{"compound": "LaNi2Sn2", "space_group": "I4/mmm", "system": "r2SCAN structure", "method": "r²SCAN + spin-orbit coupling + Boltzmann transport with a constant relaxation time", "remark": "the same calculation in r2SCAN missed its lab check on Hall coefficients for a constant mean free path", "ordinary low-field Hall coefficient RH for B ∥ a at 295 K (negative for electrons) [×10⁻¹⁰ m³/C]": 2.69, "RH (ordinary, B → 0, B ∥ c, T = 295 K, negative if electron-like) [×10⁻¹⁰ m³/C]": -0.961, "directional mean of the ordinary Hall coefficient for ωcτ ≪ 1 at 295 K (RH < 0 for electrons) [×10⁻¹⁰ m³/C]": 1.47}
{"compound": "Cu", "space_group": "Fm3̄m", "method": "r²SCAN + Boltzmann transport with electron-phonon scattering", "remark": "this method missed its lab check on Hall coefficients for a constant mean free path", "low-field Hall coefficient R0 at T = 295 K [×10⁻¹⁰ m³/C]": -0.399, "μ_Hall (T = 295 K, e-ph scattering only) [cm² V⁻¹ s⁻¹]": 24}
{"compound": "NbNiAs", "space_group": "Pnma", "system": "r2SCAN structure, axes b < a < c", "method": "PBEsol + Boltzmann transport with a constant mean free path", "remark": "the same calculation in r2SCAN missed its lab check", "ordinary low-field Hall coefficient RH for B ∥ a at 295 K (negative for electrons) [×10⁻¹⁰ m³/C]": 23.1, "normal Hall coefficient at 295 K (low field along b, negative for n-type conduction) [×10⁻¹⁰ m³/C]": 28.5, "RH (ordinary, B → 0, B ∥ c, T = 295 K, negative if electron-like) [×10⁻¹⁰ m³/C]": -12.1, "directional mean of the ordinary Hall coefficient for ωcτ ≪ 1 at 295 K (RH < 0 for electrons) [×10⁻¹⁰ m³/C]": 13.2}
{"compound": "D1a WNi₄", "system": "r2SCAN structure", "method": "PBEsol + Boltzmann transport with a constant mean free path", "remark": "the same calculation in r2SCAN missed its lab check", "ordinary low-field Hall coefficient RH for B ∥ a at 295 K (negative for electrons) [×10⁻¹⁰ m³/C]": 0.569, "RH (ordinary, B → 0, B ∥ c, T = 295 K, negative if electron-like) [×10⁻¹⁰ m³/C]": 1.54, "directional mean of the ordinary Hall coefficient for ωcτ ≪ 1 at 295 K (RH < 0 for electrons) [×10⁻¹⁰ m³/C]": 0.893}